Simulation summary

When a dangling bond of As3≡Ga• type near the GaAs(110)/HfO2 interface (1.0 Å into the GaAs from interface 1, the upper (110) face of GaAs against HfO2, total charge +1, reaction: Ga-H + H on an anion → bare Ga + H2) is calculated with HISS (remark: one path at one site in one model; not checked against measurements), the saddle-point energy referenced to the lone neutral dangling bond, a free H2 molecule and a hole at the GaAs VBM is -0.72 eV and the E_final − [E(isolated DB⁰) + E(H2, gas) + E(h⁺ at GaAs VBM)] is -1.14 eV. When a Ga atom (bonded to 4 O; 3.50 Å from the defect) at interstitial H (charge -1; as H on metal; nearest metals Ga at 1.6 Å, Zn at 1.8 Å, Zn at 3.0 Å, Ga at 3.4 Å and Ga at 3.4 Å) in amorphous gallium zinc oxide with an atomic Ga:Zn ratio of 2:1 is calculated with HSE06 on r2SCAN geometries (remark: such values missed their lab check; a learned potential made the glass; usually not the lowest form at this charge), the nuclear quadrupole coupling constant C_Q of ⁷¹Ga is 18.9 MHz. When migration of the Ge interstitial in zircon-type hafnium orthosilicate (path: the lowest for long-range travel along one line, charge +4) is calculated with HSE06 (remark: depends on the cell's size; not checked against measurements), the migration energy ΔE_m is 1.19 eV. We ran rev-vdW-DF2 on the reaction CH3OH* → CH3* + OH* on Mo(321) precovered with 7.2 Cl per nm² (1.11 nm² cell) (remark: this method missed its lab check on clean surfaces' barriers) and found that its activation energy from the adsorbed reactant is 0.97 eV, its reverse barrier referenced to the products adsorbed separately is 2.47 eV and its transition-state energy relative to that on the clean surface, both referenced to the gas phase is 0.25 eV. When the reaction Mo((CH3)3CN)2(N(CH3)2)2* → Mo((CH3)3CN)(N(CH3)2)2* + (CH3)3CN* on Si-terminated tetragonal MoSi2(112) precovered with 19.4 Mo per nm² (cell cross-section 1.65 nm^2) is calculated with r2SCAN+rVV10//rev-vdW-DF2 (remark: the same calculation in rev-vdW-DF2 missed its lab check on clean surfaces' barriers; an adsorbed state may be short-lived; only an estimate, as no saddle converged), the activation energy from the adsorbed reactant is 0.37 eV. We ran optB88-vdW//rev-vdW-DF2 on the reaction IrCp(CO)2* + O* → Ir(CO)2* + cyclo[CH(O)CHCHCHCH]* on Ir(211) precovered with 7.7 O per nm² (cell cross-section 1.82 nm^2) (remark: the same calculation in rev-vdW-DF2 missed its lab check on clean surfaces' barriers; an adsorbed state may be short-lived; a lower path, on which other bonds change too, may exist; only an estimate, as no saddle converged) and found that its activation barrier with respect to the separately adsorbed reactants is 2.41 eV. When the encounter complex in the gas-phase protolytic reaction of Ta(CH3)3Cl2 with CH3OH yielding Ta(CH3O)(CH3)2Cl2 and CH4 (multiplicity: singlet) is calculated with ωB97X-D3(BJ), the distance between the Ta and C atoms whose bond is broken in the reaction is 2.18 Å, the bond order (Mayer) of the Ta–C bond broken on going from reactants to products is 1.03, the distance between the H and O atoms whose bond is broken in the reaction is 0.96 Å, the bond order (Mayer) of the H–O bond broken on going from reactants to products is 0.94, the Ta-O bond distance (bond that forms during the reaction) is 2.47 Å and the Mayer bond order of the Ta–O bond formed in the reaction is 0.23. When the band of the antisymmetric deformation of CH3 bonded to N (4 modes per cell) at the reacting site after the step SiMe3* → SiMe2* + Me* (earlier: SiMe3(NMe2) dissociates at its bond to NMe2) on adsorbate-free Al(111) (supercell cross-section 1.1 nm²) is calculated with r2SCAN+rVV10 (remark: not checked against measurements; the product may have lower forms), the integrated IR absorption intensity per cell, polarised along the surface normal is 8.0 km/mol. We ran PBEsol on (Bi, Na) co-doped SrZrO3 perovskite (1 Bi and 1 Na on Sr sites per 8 f.u.) (minimum-energy configuration among those sampled, fully optimized, P1 symmetry, a ≤ b ≤ c in pseudocubic notation) (remark: not checked against measurements; functionals give different space groups) and found that its lattice parameter along the a axis is 4.072 Å, its lattice constant b is 4.082 Å, its cell length c is 4.086 Å, its V_f.u. is 67.93 Å^3, its mean interoctahedral B–X–B bond angle is 153.5 deg and its largest cell-angle deviation Δθ_max from 90° is 0.8 deg. When an In atom (with a share of the trapped electrons; neighbours O at 2.17, 2.17, 2.18 and 2.48 Å; nearest metal Zn at 2.59 Å; 2.36 Å from the defect) at an O vacancy holding one H (charge -1; as H on metal; the missing O was bonded to 2 In and 2 Zn; nearest metals Zn at 2.0 Å, In at 2.0 Å, Zn at 2.2 Å, In at 2.4 Å and Zn at 3.1 Å) in In-Ga-Zn oxide (amorphous, 5:1:6 metal atomic ratio) is calculated with LAK on r2SCAN geometries (remark: such values missed their lab check, which had only other elements; a learned potential made the glass; it may ionize in a larger cell; metals trap two of the electrons, and in HSE06 such forms are almost never as stable as charge +1), the ¹¹⁵In nuclear quadrupole coupling constant (C_Q) is -288 MHz and the electric field gradient asymmetry parameter is 0.29. When a pair made of a Mg dopant on a Ga site and a S dopant on an O site in monoclinic gallia (charge 0, spin 1/2, on the O site with 3 Ga at a mean 1.91 Å and the Ga site with 6 O at a mean 2.00 Å, about C1 symmetry, nucleus: S with 2 Ga at 2.21 to 2.33 Å, 1 O at 2.49 Å and 1 Mg at 2.55 Å, part of the defect and with the most spin) is calculated with DD-PBE0 on HSE06 geometries (remark: this charge is never the stable one; the isotropic part lacks core polarization), the isotropic hyperfine parameter a for ³³S is 58.2 MHz and the anisotropic ³³S hyperfine parameter b (A∥ = a + 2b) is 63.3 MHz. When polar Pca2₁ Hf0.25Zr0.75O2 containing Mg on 3.12% of cation sites together with compensating O-site vacancies on 1.56% of O sites (cell and ions relaxed to zero stress, single Zr24Hf7MgO63 SQS cell, single-domain state, 1 along the long axis, 3 along P measured from the fluorite phase) is calculated with PBEsol (remark: not checked against measurements), the piezoelectric coefficient e33 is -1.34 C/m2, the piezoelectric coefficient e31 is -1.38 C/m2, the piezoelectric coefficient e32 is -1.63 C/m2, the piezoelectric coefficient e15 is -0.23 C/m2 and the piezoelectric coefficient e24 is 0.73 C/m2. We ran harmonic transition-state theory on optB88-vdW//rev-vdW-DF2 on the reaction HfI4* + SiCl3* → HfI3* + SiCl3I* on Si-terminated HfSi(210) (axes b < c < a) (remark: the same calculation in rev-vdW-DF2 missed its lab check on barriers; an adsorbate has partly split; close to its periodic image, so may depend on the cell's size; the barrier may be too low, as DFT didn't follow the whole path; a much lower path may exist) and found that its log10(k_rev/s⁻¹) at 300 °C, per site at unit coverages is 6.7. We ran HSE06 on r2SCAN+rVV10 geometries on polar orthorhombic (Pca21) HfO2 with Ti on 12.5% of the cation sites ((111) film at +2% biaxial strain, one quasi-random Hf28Ti4O64 cell, uniform polarization reversal with oxygen crossing the cation planes, through Pbcm) (remark: not checked against measurements) and found that its barrier height for polarization switching is 192.4 meV per formula unit. When an In atom (neighbours O at 2.09, 2.13, 2.16 and 2.19 Å; H at 1.84 Å; nearest metal In at 3.19 Å; 1.84 Å from the defect) at an O vacancy with one H 2.5 Å away (charge -1; as H on metal; the missing O was bonded to 3 In; the metals nearest to the vacant site are In at 1.7 Å, In at 2.0 Å, In at 2.5 Å, In at 3.3 Å and In at 4.0 Å) in In2O3 with an amorphous structure is calculated with r2SCAN ΔSCF (remark: not checked against measurements; a learned potential made the glass; it may ionize in a larger cell; metals trap two of the electrons, and in HSE06 such forms are almost never as stable as charge +1; without the cell's charged background, about 0.2 eV higher per unit of positive charge), the In 3d chemical shift in binding energy, referenced to the average of all In sites in the defect-free film is 0.04 eV. When an α-In2Se3-type monolayer of GaInSe3 (Se-Ga-Se-In-Se from the bottom) (reversed polarity (4-fold metal at top), cell clamped to the polar one (4-fold metal at bottom)) is calculated with LDA (remark: not checked against measurements), the calculated VBM–CBM gap is 1.04 eV.